Simulation summary

## the reaction RuCl2(CO)3* → RuCl(CO)3* + Cl* on Ru(0001) precovered with 7.9 NH per nm², 1.02 nm² cell
rev-vdW-DF2 results
remark: this method missed its lab check on clean surfaces' barriers; the barrier may be too high, as the path starts above the reactants' lowest state; the layer rearranges into a higher form than its reference, and a lower one may exist
E_TS relative to the gas-phase reactant: -2.71 eV
ΔE_a,app (covered − clean), with gas-phase reference states: 2.09 eV

## reaction Mo(CH2CHCH2)Cp(CO)2* → Mo(cyclo[CCHCHCHCH])(CH2CHCH2)(CO)2* + H* on Mo(321) precovered with 10.8 H per nm², cell cross-section 1.67 nm^2
optB88-vdW//rev-vdW-DF2 results
remark: the same calculation in rev-vdW-DF2 missed its lab check on clean surfaces' barriers; the barrier may be too high, as the path starts above the reactants' lowest state; the barrier may be too low, as DFT didn't follow the whole path
E_TS relative to the gas-phase reactant: -1.61 eV

## reaction Rh(CH2CHCHCH2)(Cp)* → Rh(Cp)* + CH2CHCHCH2* on Rh(211) precovered with 7.9 O per nm², cell cross-section 1.78 nm^2
RPBE//rev-vdW-DF2 results
remark: the surface itself rearranges; the layer rearranges into a higher form than its reference, and a lower one may exist; only an estimate, as no saddle converged
E_TS relative to the gas-phase reactant: 0.96 eV